DFT results

InGa2Al3N6 in P31m; r2SCAN+D3(BJ); volume: 11.4 Å³/atom
MoP in P-6m2; PET-OMat-S (machine-learned potential); formation energy: -0.67 eV/atom
Na4SnS4 in P-421c; HSE06@PBE; calculated smallest direct gap: 3.148 eV
PbSnO2Cl2 in Pc, 2D form, 1 layer; rev-vdW-DF2; mean distance to the nearest neighbour: 2.219 Å; height between the outermost atoms: 5.956 Å; lattice constant a: 5.705 Å; lattice constant b: 5.762 Å
YSc5N6(100) surface in C2/m, 9.6 Å film; LDA; surface energy: 3.09 J/m2
Na2In3SnPb2 in Pmmm; PET-OMat-S (machine-learned potential); shear modulus (Hill average): 13.77 GPa; Young's modulus (Hill average): 36.12 GPa; highest zone-centre vibration of the computed cell: 156.8 cm⁻¹; energy of mixing from Na2In3Pb3 and Na2In3Sn3 in the Pmmm structure: -0.750 meV/atom
W2Mo2Te5Se3 in Cm, tellurium-site antimony (SbTe) (site 5 of 5), 20% Sb; PBE+D3(BJ); lattice constant a: 27.26 Å; lattice constant b: 3.371 Å; lattice constant c: 5.912 Å; mean distance from the doped site to its 3 nearest neighbours: 2.779 Å; change in volume per atom: -1.864 %
HfZr5N6 in C2/m; r2SCAN+SOC; density of states within about 0.4 eV of the Fermi level: 0.293 states/eV per atom